{"compound": "an O vacancy in amorphous InGaZnO4 of low density (4.75 g/cm³)", "system": "168-atom sample no. 5, Fermi level at the conduction band minimum, against ½O2", "method": "HISS", "remark": "a learned potential made the glass; not checked against measurements; the highest saddle's energy is only estimated; corrected for the glass's own relaxation", "lowest formation energy plus long-range migration barrier (charge +2) [eV]": 5.44}